RPBE//rev-vdW-DF2 run on the reaction CH3CH* → CH3* + CH* on Sc/Si-terminated ScSi(010) (axes c < a < b) (remark: not checked against measurements) finished: energy of reaction with all species adsorbed separately = -0.44 eV
rev-vdW-DF2 run on decomposition of surface-bound CH3OH to surface-bound CH3O and H on Ir(111) with 2.9 coadsorbed PF3 per nm², 1.03 nm² cell (remark: not checked against measurements) finished: energy of reaction with all species adsorbed separately = 0.22 eV
optB88-vdW//rev-vdW-DF2 run on reaction H2* → 2 H* on Al/Ni-terminated NiAl(110) precovered with 7.5 I per nm², 0.94 nm² cell (remark: not checked against measurements) finished: energy of reaction with all species adsorbed separately = 0.15 eV
optB88-vdW//rev-vdW-DF2 run on the reaction SiH4* → SiH3* + H* on Ni/Si-terminated NiSi(111) precovered with 6.9 Cl per nm², 1.16 nm² cell (remark: not checked against measurements; the layer rearranges into a higher form than its reference, and a lower one may exist) finished: energy of reaction with all species adsorbed separately = -0.06 eV
optB88-vdW//rev-vdW-DF2 run on surface step CH3C(O)2CHC(CH2)O* + O* → CH3C(O)2CHC(CH)O* + OH* on the (100) face of rhodium (remark: not checked against measurements) finished: energy of reaction with all species adsorbed separately = 0.30 eV
r²SCAN+rVV10//rev-vdW-DF2 run on dissociation of adsorbed Hf(NH3)Br into adsorbed Hf(NH3) and Br on the Hf/N-terminated HfN(100) surface (remark: this method puts whole depositions too far uphill) finished: energy of reaction with all species adsorbed separately = 0.53 eV
ωB97M-V//r²SCAN+rVV10 run on α-cristobalite SiO2(101) with 4.9 Q3 silanols (single Si-OH) per nm², reaction O-H* + Co(acac)3 → O-Co(acac)2* + Hacac (first ligand exchange), 1.63 nm² cell (remark: not checked against measurements; a structure isn't fully relaxed) finished: ΔE_rxn from the separated reactants to the separated products, at the most favourable site found = -0.20 eV
r²SCAN+rVV10//rev-vdW-DF2 run on the reaction Al(CH3)3* + RuCl2(CO)3* → Al(CH3)3Cl* + RuCl(CO)3* on Al/Ru-terminated RuAl(110) (remark: this method puts whole depositions too far uphill; the slab's lower magnetic state isn't used) finished: energy of reaction with all species adsorbed separately = 0.19 eV